## Fe4Pt5Zn (space group P4/mmm), (105) surface, slab: large
DFT (r2SCAN) results
ΔE_N* (r2SCAN): 0.04 eV
ΔE_O* (r2SCAN): -0.30 eV
nitrogen adsorption energy minus oxygen adsorption energy with the r2SCAN meta-GGA functional: 0.35 eV

## Ga3RhY3 (space group C2/m), (20-1) surface plane
DFT (r2SCAN) results
ΔE_N* (r2SCAN): -1.61 eV

## Fe2Ir (space group I4/mmm), (103) surface, slab: large
DFT (r2SCAN) results
ΔE_N* (r2SCAN): -0.84 eV
ΔE_O* (r2SCAN): -0.84 eV
nitrogen adsorption energy minus oxygen adsorption energy with the r2SCAN meta-GGA functional: 0.006 eV

## Fe5B2 (space group Cmmm), (010) surface, slab: large
DFT (r2SCAN) results
ΔE_N* (r2SCAN): -1.55 eV
ΔE_O* (r2SCAN): -1.26 eV
nitrogen adsorption energy minus oxygen adsorption energy with the r2SCAN meta-GGA functional: -0.286 eV

## Re4As5S4 (space group F-43m), (100) surface plane
DFT (r2SCAN) results
ΔE_N* (r2SCAN): 1.03 eV

## Zr4LiSe8 (space group R-3m), (0001) surface plane
DFT (r2SCAN) results
ΔE_N* (r2SCAN): 0.35 eV

## La3Mn4Sn4 (space group Immm), (011) surface, slab: large
DFT (r2SCAN) results
ΔE_N* (r2SCAN): 0.18 eV
ΔE_O* (r2SCAN): -1.60 eV
nitrogen adsorption energy minus oxygen adsorption energy with the r2SCAN meta-GGA functional: 1.79 eV

## Mn5Fe3 (space group Cmmm), (001) surface, slab: large
DFT (r2SCAN) results
ΔE_N* (r2SCAN): -2.19 eV
ΔE_O* (r2SCAN): -1.64 eV
nitrogen adsorption energy minus oxygen adsorption energy with the r2SCAN meta-GGA functional: -0.546 eV

## Mo3ZrB2C2 (space group Amm2), (110) surface plane
DFT (r2SCAN) results
ΔE_N* (r2SCAN): -1.49 eV
ΔE_O* (r2SCAN): -1.42 eV
nitrogen adsorption energy minus oxygen adsorption energy with the r2SCAN meta-GGA functional: -0.06 eV